Simulation summary

Task: estimate the r²SCAN+rVV10 result for the ligand transfer Cl* + Hhfac → hfac* + HCl, which hands hfac to a top Hf atom (originally bonded to 4 O and 3 Cl) on chlorinated (-111) facet of m-HfO2 carrying 9.2 Cl per square nanometre (1.31 nm² surface cell) (remark: this method missed its lab check on barriers; a lower path may exist; includes the strain of a crowded layer; the saddle may be that of another motion).
Answer: activation barrier (from the adsorbed state) 1.37 eV, transition-state energy (relative to the separated reactants) 0.82 eV and overall barrier (largest rise from any state to a later one, desorption included) 1.37 eV

Q: What does rev-vdW-DF2//r²SCAN+rVV10 give for the ligand transfer F* + Hhfac → hfac* + HF, which hands hfac to a top Al atom (originally bonded to 2 O and 2 F) on surface-fluorinated α-Al2O3(0001), 10.2 F nm⁻² (1.37 nm² surface cell) (remark: r2SCAN+rVV10 missed its lab check on barriers; the starting site has a lower form)?
A: The activation barrier (from the adsorbed state) is 0.72 eV, the transition-state energy (relative to the separated reactants) is -0.30 eV, the reverse barrier (from the adsorbed products) is 0.24 eV and the overall barrier (largest rise from any state to a later one, desorption included) is 0.72 eV.

Task: estimate the ωB97M-V//r²SCAN+rVV10 with a CCSD(T) cluster correction result for the etch step (*Ge)(*GeH)(*Si)SiH + HF(g) → (*Ge)(*GeH)(*Si)SiF + H2(g) (HF replacing H) on (100)-(2×1) Si0.5Ge0.5 with one H on each dimer atom (four-coordinate silicon site, initial bond distances 1.49 Å to hydrogen, 2.36 Å to silicon, 2.40 and 2.45 Å to germanium, 1.22 nm² cell) (remark: r2SCAN+rVV10 missed its lab check on barriers; one random arrangement of the alloy).
Answer: activation barrier (from the adsorbed state) 1.62 eV, transition-state energy (relative to the separated reactants) 1.43 eV, reverse barrier (from the adsorbed products) 2.43 eV and overall barrier (largest rise from any state to a later one, desorption included) 1.62 eV

Task: estimate the HSE06-D3(BJ)//r²SCAN+rVV10 result for the reaction O-H* + WF6 → O-WF5* + HF (first ligand exchange) on hydroxylated monoclinic ZrO2(-111), with 4.5 bridging OH per nm² (1.33 nm² cell) (remark: r2SCAN+rVV10 missed its lab check on barriers; other bonds change too).
Answer: activation barrier (from the start of the path) 0.86 eV, transition-state energy (relative to the separated reactants) -2.01 eV and reverse barrier (from the adsorbed products) 1.27 eV

Task: estimate the r²SCAN+rVV10 result for the reaction Mo(MeCp)(CO)2(NO) → Mo(CO)2(NO)* + MeCp* (opening one of the surface's Si-Si bonds; Mo(MeCp)(CO)2(NO) = dicarbonyl(methylcyclopentadienyl)(nitrosyl)molybdenum) on Si(100)-(2×1):H with one H per dimer atom (1.18 nm² supercell) (remark: this method missed its lab check on barriers; a lower path may exist).
Answer: activation barrier (from the adsorbed state) 2.79 eV and transition-state energy (relative to the separated reactants) 2.22 eV

Q: What does rev-vdW-DF2//r²SCAN+rVV10 give for the reaction Ge-H* + SiH2Cl2 → Ge-SiH2Cl* + HCl on Ge(100)-(2×1), with one H on each dimer atom (1.28 nm² cell) (remark: r2SCAN+rVV10 missed its lab check on barriers)?
A: The activation barrier (from the adsorbed state) is 1.52 eV and the transition-state energy (relative to the separated reactants) is 1.27 eV.

Q: What does ωB97M-V//r²SCAN+rVV10 give for the etch step *Ga + *OH + HF(g) → *Ga-F + H2O(g) (HF turning OH into H2O) on GaN(0001) with 75% of the surface Ga atoms terminated by OH and 25% by H2O (1.05 nm² surface cell) (remark: not checked against measurements; a higher saddle may lie on the way; the polar slab has an unscreened field; the saddle covers only a later part of the step; the surface is metastable, as it has a lower form)?
A: The activation barrier (from the start of the path) is 0.26 eV, the transition-state energy (relative to the separated reactants) is -0.53 eV and the overall barrier (largest rise from any state to a later one, desorption included) is 0.55 eV.

Q: What does optB88-vdW//r²SCAN+rVV10 give for the reaction O-H* + SiH3(NiPr2) → O-SiH2(NiPr2)* + H2 (SiH3(NiPr2) = (diisopropylamino)silane) on amorphous SiO2 with 4.1 OH per nm² (1.45 nm² cell) (remark: r2SCAN+rVV10 missed its lab check on barriers; one patch of a glass that a learned potential made; the adsorbed and transition states count from slightly different forms of the surface; the slab has a lower form)?
A: The activation barrier (from the adsorbed state) is 1.53 eV.

Q: What does HSE06-D3(BJ)//r²SCAN+rVV10 give for the reaction N-HfCl2(NH2)* + NH3 → N-HfCl(NH2)2* + HCl (co-reactant's ligand exchange; following N-H* + HfCl4 → N-HfCl3* + HCl and then N-HfCl3* + NH3 → N-HfCl2(NH2)* + HCl; the grafted Hf is bonded to one N and three NH2 of the surface) on β-Si3N4(0001) bearing 6.0 NH2 groups and 6.0 NH groups per nm² (1.50 nm² surface cell) (remark: r2SCAN+rVV10 missed its lab check on barriers)?
A: The activation barrier (from an intermediate) is 1.22 eV, the transition-state energy (relative to the separated reactants) is 0.53 eV, the reverse barrier (from the adsorbed products) is 0.97 eV and the overall barrier (largest rise from any state to a later one, desorption included) is 2.06 eV.

Q: What does PBE0-D3(BJ) on r²SCAN+rVV10 geometries give for the reaction Si-Si + NH3 → Si-NH2 + H-Si of one molecule with one Si-Si bond in non-crystalline SiOₓ of composition x = 1.5 (Si44O66 cell) (averaged over 3 representative bonds) (remark: barely checked against measurements; the glass is a bond-switching model; probably about 0.2 eV too low, to judge by coupled cluster on molecules; many such bonds gave no path; at some sites it includes the molecule's move from another atom, where it may react more easily)?
A: The activation barrier (from the molecule's lowest state beside the bond) is 3.14 eV.

Q: What does RPBE//r²SCAN+rVV10 give for the reaction H* + H* → H2(g) (recombinative desorption) at neighbouring atoms of two dimers in one row (Ge-H and Ge-H) on H-covered Ge(001)-2×1, with one P atom as the first atom's partner in its dimer (no H on P, 2.56 nm² cell) (remark: r2SCAN+rVV10 missed its lab check on barriers)?
A: The activation barrier is 1.39 eV and the reverse barrier (from the adsorbed products) is 0.43 eV.

Task: estimate the rev-vdW-DF2 on r²SCAN+rVV10 geometries result for the reaction Si-N + HF → Si-F + H-N of one molecule with one Si-N bond in amorphous SiBCN with 8 at.% H (Si28B24N54C8H10 model) (at the bond giving the lowest saddle point located) (remark: barely checked against measurements; the glass is a bond-switching model; this glass's gap and easiest reactions may be those of defects; probably about 0.2 eV too low, to judge by coupled cluster on molecules; the molecule may have easier ways to react; the attacked bond doesn't fully break).
Answer: activation barrier (from the molecule's lowest state beside the bond) 0.16 eV

Q: What does optB88-vdW//r²SCAN+rVV10 give for the reaction Ru(EtCp)2 → C14H17Ru* + H* (by C-H scission, on the surface's metal atoms; Ru(EtCp)2 = bis(ethylcyclopentadienyl)ruthenium) at a full inhibitor layer of hexanethiol (bound by HexSH → C6H13S* + ½ H2; 5.6 per nm²) on clean TiN(100) surface (1.78 nm² supercell) (remark: not checked against measurements; from a constrained structure, not a true saddle; its electronic state is in doubt)?
A: The activation barrier (from the adsorbed state) is 7.13 eV.

Task: estimate the rev-vdW-DF2//r²SCAN+rVV10 result for the reaction O-H* + HfCl4 → O-HfCl3* + HCl (first ligand exchange) on GaAs(110) surface with every top-layer Ga capped by one OH and every top-layer As capped by one H (1.35 nm² surface cell) (remark: r2SCAN+rVV10 missed its lab check on barriers).
Answer: activation barrier (from the adsorbed state) 0.53 eV, transition-state energy (relative to the separated reactants) -0.93 eV, reverse barrier (from the adsorbed products) 0.04 eV and overall barrier (largest rise from any state to a later one, desorption included) 0.66 eV

Q: What does RPBE//r²SCAN+rVV10 give for the reaction SiMe3(NMe2) → SiMe3* + NMe2* (SiMe3(NMe2) = (dimethylamino)trimethylsilane) on (110) face of molybdenum with a half monolayer of atomic oxygen adsorbed in threefold hollow positions (2×1 periodicity) (1.12 nm² supercell) (remark: r2SCAN+rVV10 missed its lab check on barriers)?
A: The activation barrier (from the adsorbed state) is 0.98 eV and the transition-state energy (relative to the separated reactants) is 1.84 eV.

Task: estimate the ωB97M-V//r²SCAN+rVV10 result for the reaction N-H* + HfCp2Cl2 → N-Hf(C5H5)Cl2* + CpH (with that N pulled off the surface, so that the unit has no bond to the surface; HfCp2Cl2 = dichlorobis(cyclopentadienyl)hafnium) on AlN(0001) with 3/4 ML NH2 and 1/4 ML NH3 on the top-layer Al atoms (1.00 nm² supercell) (remark: r2SCAN+rVV10 missed its lab check on barriers; a higher saddle may lie on the way; a lower path may exist; the polar slab has an unscreened field).
Answer: activation barrier (from the adsorbed state) 3.28 eV and transition-state energy (relative to the separated reactants) 2.40 eV

Task: estimate the optB88-vdW//r²SCAN+rVV10 result for the reaction SiMe3(NMe2) → SiMe3* + NMe2* (SiMe3(NMe2) = (dimethylamino)trimethylsilane) on amorphous Ta2O5 with 4.7 OH per nm² (1.27 nm² cell) (remark: r2SCAN+rVV10 missed its lab check on barriers; one patch of a glass that a learned potential made; the slab has a lower form).
Answer: activation barrier (from the adsorbed state) 0.87 eV and transition-state energy (relative to the separated reactants) -0.53 eV

Task: estimate the rev-vdW-DF2//r²SCAN+rVV10 result for the reaction C2H5O* → C2H5* + O* at a full inhibitor layer of ethanol (bound by EtOH → C2H5O* + ½ H2; 5.7 per nm²) on bare Ru(0001) (1.57 nm² cell) (remark: r2SCAN+rVV10 missed its lab check on layers' densities and losses; the reference surface relaxed to a lower form).
Answer: activation barrier 1.40 eV

Task: estimate the rev-vdW-DF2//r²SCAN+rVV10 result for the reaction InCH3(g) + H* → InH(CH3)* (insertion in a surface bond) at a surface P atom on H-capped GaP(001)-2×2 (one H adsorbed on each dimer, 1.18 nm² slab cell) (remark: not checked against measurements).
Answer: activation barrier (from the adsorbed state) 0.54 eV, transition-state energy (relative to the separated reactants) -0.03 eV, reverse barrier 0.98 eV and overall barrier (largest rise from any state to a later one) 0.54 eV

Q: What does HSE06-D3(BJ)//r²SCAN+rVV10 give for the etch step *TiF2 + *O + HF(g) + HF(g) → *TiF2-F + *O-H + HF(g) (HF splitting its H-F bond over TiF2 and O, with a second HF as the proton's relay) on fluorinated anatase TiO2(101), with 5.2 terminal F and 5.2 bridging F per nm² (1.16 nm² surface cell) (remark: not checked against measurements)?
A: The activation barrier (from the adsorbed state) is 1.47 eV, the transition-state energy (relative to the separated reactants) is 0.90 eV and the reverse barrier (from the adsorbed products) is 0.47 eV.

Task: estimate the optB88-vdW//r²SCAN+rVV10 result for the reaction HfCl4 → HfCl3* + Cl* on pristine Pt(111) (1.07 nm² supercell) (remark: r2SCAN+rVV10 missed its lab check on barriers; its electronic state is in doubt).
Answer: activation barrier (from the adsorbed state) 0.29 eV and transition-state energy (relative to the separated reactants) -1.23 eV

Task: estimate the optB88-vdW//r²SCAN+rVV10 result for the reaction Hacac → C5H7O2* + H* (by C-H scission; Hacac = acetylacetone (enol)) on bare Cu(111) (0.88 nm² cell) (remark: r2SCAN+rVV10 missed its lab check on barriers).
Answer: activation barrier (from the adsorbed state) 1.21 eV and transition-state energy (relative to the separated reactants) 0.52 eV

Q: What does optB88-vdW//r²SCAN+rVV10 give for the reaction MoO2Cl2 → MoO2Cl2* (between the inhibitors) at a full inhibitor layer of butylphosphonic acid (bound by BuPO3H2 → PC4H10O3* + ½ H2; 5.4 per nm²), less one molecule per cell, on pristine W(110) (1.48 nm² supercell) (remark: not checked against measurements; the adsorbed precursor is ionized, so this holds only at about one per cell; the inhibitors move aside, over an unknown barrier; the reference layer relaxed to a lower form; the top may be a constrained point on the way into the layer)?
A: The activation barrier (from the adsorbed state) is 0.71 eV.